Simulation summary

| formula | space group | method | remark | result |
|---|---|---|---|---|
| WHf3S8 | P-6m2, #187 | rVV10 | without LO-TO splitting | highest-frequency Γ mode without LO–TO splitting 388 1/cm |
| SrAu2Al2 | I4/mmm, #139 | DFT-HSE06 | doubtful: it includes the strain energy of another functional's geometry | E_form -0.64 eV/atom |